Simulation summary

With DFT (PBEsol), we obtain for the (110) surface of Sr2NiGe3 (Fmmm) (no spin) a work function of 3.46 eV.

With r2SCAN meta-GGA, we obtain for MnMoV₄(1 1 0) surface (P4/mmm) a work function of 4.61 eV.